First-principles data

Crystal & Space group & Theory & Remark & E$_{mix}$ (ref. Ag$_{3}$SbS$_{2}$Se$_{2}$ and Ag$_{3}$SbS$_{2}$Te$_{2}$, both C2) [meV/atom] \\
\hline
Ag$_{3}$SbS$_{2}$TeSe & P1, triclinic & r²SCAN+D4 & doubtful: it includes the strain energy of another functional's geometry & 1.963 \\